{"formula": "anti-aligned bilayer CdCl2 under interlayer sliding (initial stacking AbC AcB, final stacking AbC BaC)", "case": "sites lettered from the bottom, anions in capitals", "xc": "rev-vdW-DF2", "remark": "not checked against measurements", "γ_DW (shear, Frenkel-Kontorova) [eV/nm]": 0.379, "tensile domain wall energy (Frenkel-Kontorova model) [eV/nm]": 0.654, "width of a tensile domain wall in the Frenkel–Kontorova model [nm]": 4.75}
{"formula": "a parallel bilayer of GaSe-type GaTe sliding from AbbA BccB to AbbA CaaC stacking", "case": "sites lettered from the bottom, anions in capitals", "xc": "DFT (LDA)", "remark": "not checked against measurements", "γ_DW (shear, Frenkel-Kontorova) [eV/nm]": 0.786, "tensile domain wall energy (Frenkel-Kontorova model) [eV/nm]": 1.265, "width of a tensile domain wall in the Frenkel–Kontorova model [nm]": 5.87}
{"formula": "MoSSe homobilayer with atomic sequence Se-Mo-S-S-Mo-Se from the bottom, on the sliding pathway from AbA BcB to AbA CaC", "case": "at +2% biaxial strain, sites lettered from the bottom, anions in capitals", "xc": "DFT (LDA)", "remark": "not checked against measurements", "γ_DW (shear, Frenkel-Kontorova) [eV/nm]": 1.052, "tensile domain wall energy (Frenkel-Kontorova model) [eV/nm]": 1.692, "width of a tensile domain wall in the Frenkel–Kontorova model [nm]": 5.08}